DFT results

Formula	Space group	Case	Functional	Remark	Result
Ga₂AlPAs₂	P3m1, No. 156	-	DFT (PBEsol)	-	me* 0.09 mₑ
ordered In₀.₅Ga₀.₅Sb₀.₅P₀.₅	Cm, No. 8	-	DFT (r2SCAN)	doubtful: it includes the strain energy of another functional's geometry	E_f -0.29 eV/atom
NaYC2O6	C2	B substituting for C, 1 in 6	DFT (PBE)	-	substitution energy -0.61 eV
MgHfN₂ (110)	I4̄2d, No. 122	3.4 Å film	HSE06@PBE	-	conduction band minimum below the vacuum level 2.40 eV
CoAl (cobalt aluminide)	P6₃/mmc, No. 194	(101̄0)-oriented surface, 7.0 Å film	DFT (PBEsol)	doubtful: the cells may differ in a second way, such as a distortion that only some of them made, so their differences needn't come from the stated change	surface energy per unit area 1.35 J/m^2
ordered GaTe₀.₅Se₀.₂₅S₀.₂₅	P3m1, No. 156	neutral Ga self-interstitial, 32-atom cell, from the pure elements	r2SCAN+D3(BJ)	doubtful: it includes the strain energy of another functional's geometry	defect formation energy 1.64 eV
orthorhombic lithium indium selenide (010)	-	8.4 Å film	HSE06@PBE	-	conduction band minimum below the vacuum level 3.84 eV
NiCuO₄ (110)	Imma, No. 74	4.0 Å film	DFT (PBEsol)	-	maximum atom-resolved spin moment 0.268 μB
hexagonal tantalum disilicide (0001)	-	6.6 Å film	DFT (PBE)	doubtful: it includes the strain energy of another functional's geometry	surface energy per unit area 2.31 J/m^2
ordered In₀.₅Ga₀.₅S₀.₅Se₀.₅	-	neutral Ga vacancy in a sheet, 36-atom cell	DFT (r2SCAN)	-	theoretical widest DOS gap near the Fermi level EF 1.635 eV; theoretical energy of the lowest unoccupied state relative to the highest occupied state 0.000 eV
CdBiS2Br	C2/m	-	revPBE	-	theoretical band gap 1.73 eV
Li₂AuP (0001)	P6₃/mmc, No. 194	11.7 Å film	PET-OMat-S (machine-learned potential)	-	surface energy per unit area 0.39 J/m^2
CuPt-ordered GaAs₀.₅Sb₀.₅	-	neutral Sb self-interstitial, 28-atom cell	DFT (PBE)	-	density of states N(E) averaged over approximately EF ± 0.4 eV 0.126 states/eV per atom
GaAl₅AsP₅	Pmm2, No. 25	-	DFT-LDA	doubtful: it includes the strain energy of another functional's geometry	enthalpy of mixing ΔH_mix from the Pmm2 end members GaAl₅As₆ and GaAl₅P₆ 4.277 meV per atom
Fe3NiB2	Fmm2	(110) surface, 3.6 Å film	DFT (PBEsol)	-	net magnetic moment μ 1.13 μ_B/atom
TaWSi4	Cmmm	(010) surface, 12.0 Å film	DFT (PBEsol)	-	electron work function 4.35 eV